Simulation summary

formula & space group & method & remark & ΔH$_f$ [eV per atom] \\
\hline
Pb$_2$MgSSe$_2$ & Imm2 & WC & doubtful: it includes the strain energy of another functional's geometry & -0.76 \\
AlNiCo & I4$_1$md & SCAN & doubtful: it includes the strain energy of another functional's geometry & -0.41 \\
Al$_2$GeS & I$\bar{4}$2d & DFT-r2SCAN & - & -0.51 \\
Pd$_{15}$NbHf$_2$Si$_3$ & Cmmm & DFT-r2SCAN & - & -0.72 \\
AlRbS$_2$ & C2 & AM05 & doubtful: it includes the strain energy of another functional's geometry & -1.23 \\
HfSeHBr & R3m & BEEF-vdW & doubtful: it includes the strain energy of another functional's geometry & -1.11 \\
W$_5$S$_7$Se$_3$ & Cm & HSE06+D3(BJ) & doubtful: it includes the strain energy of another functional's geometry & -0.88 \\
GaGe$_2$Sb & I$\bar{4}$2d & DFT-HSE06 & doubtful: it includes the strain energy of another functional's geometry & -0.01 \\
Zn$_6$Au$_2$CaSr$_3$ & Pm & DFT (LDA) & doubtful: it includes the strain energy of another functional's geometry & -0.35 \\
Al$_8$CuCo$_5$Ni$_2$ & Amm2 & DFT-r2SCAN & - & -0.56 \\
NpCu2Ge2 & I4/mmm & DFT-r2SCAN & - & -0.38 \\
Heusler InCu$_2$Y & - & DFT-PBEsol & - & -0.35 \\